DFT results

At the MACE-MPA-0 (machine-learned potential) level, Ag5CuSn2 (space group Pmm2) (ε_biax = +1.5% in the (001) plane) shows an energy relative to the unstrained cell of 1.922 meV/atom and a mean in-plane stress, positive in tension of 1.074 GPa. According to Stillinger-Weber (force field), wurtzite HgS (space group P63mc) (uniaxial [11-20] strain of -2.4%) has an energy relative to the unstrained cell of 3.133 meV/atom and a uniaxial stress, positive in tension of -1.654 GPa. According to WC, Cs2PdI6 (space group I4/mmm) (ε_biax = +1% in the (001) plane) has an energy relative to the unstrained cell of 0.721 meV/atom and a mean in-plane stress, positive in tension of 0.318 GPa. According to SevenNet-0 (machine-learned potential), CdMnSSe (space group Cm) (ε_biax = -1% in the (001) plane) has an energy relative to the unstrained cell of 0.844 meV/atom and a mean in-plane stress, positive in tension of -0.519 GPa.